Simulation summary

[HSE06 hybrid DFT] VMoP2 (P3m1) (remark: doubtful: it includes the strain energy of another functional's geometry): energy relative to the P63/mmc order = 49.74 meV/atom